diffusion of the pair of substitutional As and a vacancy on Si sites along the Σ7 (321)[-111] symmetric tilt grain boundary in diamond-cubic Si, charge 0 / DFT (PBEsol) (remark: not checked against measurements) / E_seg vs. the same defect in bulk Si (negative = bound): -2.12 eV